Computed values

- polar Pca2₁ phase of HfO$_2$ with 12.5 cat.% La and 6.25 cat.% W, fully relaxed Hf$_{26}$La$_4$W$_2$O$_{64}$ supercell, one special quasi-random structure: HSE06 on r2SCAN+rVV10 geometries (remark: not checked against measurements) computed band gap E$_g$ (counting any defect levels) 3.82 eV
- one Br atom filling a monovacancy 2.1 Å beneath the Mo(110) surface: rev-vdW-DF2 (remark: this method missed its lab check on pure metals) Br_Mo defect formation energy with chemical potentials fixed by gas-phase HBr minus ½ H$_2$ for Br and the elemental solid for Mo 3.56 eV, solute segregation energy (zero at the corresponding site 4.4 Å deep, negative where this site is more stable) 0.24 eV
- the reaction CH2* → CH* + H* on Si-terminated IrSi(011) (axes b < a < c): optB88-vdW//rev-vdW-DF2 (remark: not checked against measurements) reaction energy for separately adsorbed reactants and products 0.79 eV
- the aqueous reaction H2O + GeF(GeH3)3 → GeH4 + GeF(OH)(GeH3)2, undissociated molecules at 1 mol/L in pure water, no explicit solvent: PBE0-D3(BJ)/SMD//B3LYP-D4 (remark: checked against only a few measurements) G(products) − G(reactants) at 25 °C -0.2 kJ mol⁻¹
- intermediate of the gas-phase ligand exchange Cu(Me-amd) + AlCl3 → CuCl + Al(Me-amd)Cl2, singlet, with both the old and the new bonds; Me-amd: N,N'-dimethylacetamidinate: ωB97X-D3(BJ) entropy relative to the separated reactants at 298 K and 1 bar -186.2 J/(mol K), Hirshfeld fragment charge (first reactant) 0.30 e
- TiN(100) (clean surface), full inhibitor layer of acetic acid (bound by AcOH → C2H3O2* + ½ H2), 1.78 nm² slab cell, inhibitor loading 5.6 molecules/nm²: r2SCAN+rVV10 (remark: this method missed its lab check on layers' densities and losses) average ΔE of reaction per molecule -2.55 eV, ΔE$_r$ of re-attaching the weakest-held molecule -2.50 eV
- α-quartz SiO$_2$, $\mathrm{Na_{i}}$–$\mathrm{C_{O}}$ complex, defect charge of -1: DFT-r2SCAN (remark: such values missed their lab check) initial-state Si 2p core-level binding energy shift relative to the pristine crystal for an atom 0.7 Å from the defect center -1.74 eV, initial-state O 1s core-level binding energy shift relative to the pristine crystal for an atom 1.2 Å from the defect center -1.01 eV, initial-state O 1s core-level binding energy shift relative to the pristine crystal for an atom 1.5 Å from the defect center -1.02 eV, initial-state O 1s core-level binding energy shift relative to the pristine crystal for an atom 1.9 Å from the defect center -1.36 eV, initial-state O 1s core-level binding energy shift relative to the pristine crystal for an atom 2.9 Å from the defect center -3.89 eV, initial-state O 1s core-level binding energy shift relative to the pristine crystal for an atom 3.2 Å from the defect center -0.31 eV
- bare, unpassivated amorphous InGaZnO$_4$, C atom (in C2H6Al; bonded to 3 H and Al) of reacted AlMe3 (split into C2H6Al (on O and Zn) and CH3 (on In)), surface concentration Γ = 0.86 nm⁻²: HSE06 ΔSCF on r2SCAN+rVV10 geometries (remark: its lab check passed, but had no case like this; one small patch, and a learned potential made the glass; other products may be lower) C 1s binding energy (referenced to the vacuum level of the adsorbate-free surface, calibrated to one measured line) 289.15 eV
- monocation [Ga(C$_2$H$_4$NO$_2$)(OH)(H$_2$O)$_3$]⁺ in water solution, octahedral, singlet, ligand bound by 1 amine N and 1 carboxyl O; ligand, in any protonation state: glycinate: ωB97M-V/SMD//B3LYP-D4 with 12 explicit outer waters intrinsic atomic orbital charge summed over the explicit outer waters 0.25 e
- polar orthorhombic (Pca21) HfO$_2$ with Bi on 6.25% of the cation sites and compensating vacancies on 1.56% of the O sites, fully relaxed, one Hf$_{30}$Bi$_2$O$_{63}$ special quasirandom structure (SQS), single-domain, x_1 along the long axis and x_3 along P, with P referenced to fluorite: r2SCAN+rVV10 (remark: not checked against measurements) elastic stiffness constant C$_{44}$ 93 GPa, elastic stiffness constant C$_{55}$ 88 GPa, elastic stiffness constant C$_{66}$ 124 GPa
- reaction HBr* → Br* + H* on Si-terminated C54-TiSi2(111) precovered with 18.4 Si per nm², surface cell area 1.36 nm²: harmonic transition-state theory on r2SCAN+rVV10//rev-vdW-DF2 (remark: the same calculation in rev-vdW-DF2 missed its lab check on clean surfaces' barriers; the surface itself rearranges; the layer rearranges into a lower form than its reference; the layer is metastable; a lower path, on which other bonds change too, may exist) log10 of the probability of reaction per surface impingement from the gas at 300 °C 0.0
- polar Pca2₁ phase of Hf$_{0.5}$Zr$_{0.5}$O$_2$ with 12.5 cat.% Gd and 12.5 cat.% Ta, fully relaxed Hf$_{12}$Zr$_{12}$Gd$_4$Ta$_4$O$_{64}$ supercell, one special quasi-random structure: DFT-r2SCAN (remark: not checked against measurements) lattice parameter a 5.291 Å, cell length b 5.083 Å, unit-cell dimension along the c axis 5.111 Å